According to HSE06 on r2SCAN geometries, an interstitial Ti impurity in hydrogenated silicon nitride dielectric (amorphous SiN:H, [H] = 20 at.%) (charge state +1, averaged over cells) (remark: not checked against measurements; the glass is a bond-switching model; charge or spin leaves the guest in some cells; a lower path may be missing) has an Em for migration 10 Å away from the lowest-energy site of 3.57 eV.
According to PBEsol on r2SCAN geometries, calcium interstitial in amorphous Ga2O3 (charge state +2, averaged over cells) (remark: not checked against measurements; a learned potential made the glass; a lower path may be missing) has an Em for migration 10 Å away from the lowest-energy site of 3.13 eV.